Calculated properties

Task: estimate the r2SCAN on r2SCAN+rVV10 geometries result for a Cl atom (in Cl2MoO; bonded to Mo, and to Si of the surface) of reacted MoOCl4 (split into Cl2MoO (on Co and Si), Cl (on Si) and Cl (on Co and Si)) on adsorbate-free CoSi2(111) cut to expose an intact Si-Co-Si sandwich layer (surface concentration Γ = 0.91 nm⁻²) (remark: other products may be lower).
Answer: ground-state q_Bader(Cl) -0.68 e, net Bader charge of the core-ionized chlorine atom, core-hole charge included -0.07 e and gain in QTAIM electron population of the adsorbate due to the core hole (exaggerates the charge transfer) 0.58